r2SCAN+rVV10 with independent particles and HSE06's gap, where absorption reaches 1 per μm run on GaO (Pbca) finished: photon energy at which absorption reaches 1 per μm = 3.25 eV
r2SCAN with independent particles and HSE06's gap, where absorption reaches 1 per μm run on CaZnOSe (P63mc, hexagonal) finished: photon energy at which absorption reaches 1 per μm = 3.28 eV
r2SCAN+rVV10 run on Tl2MgBr4 (I4/mmm) finished: volume = 31.7 Å³ per atom
r2SCAN+rVV10 run on GeSbTe (P-3m1, trigonal) finished: density = 6.12 g/cm³, energy above competing phases = 40 meV/atom, cohesive energy = 3.15 eV/atom, states at Fermi level = 0.05 per eV per atom